Calculated properties

Within DFT (r2SCAN), a Ni_i center in zinc blende boron nitride (neutral) is found to have an interatomic distance r(Ni–B) to the 4th closest B atom of 1.99 angstrom.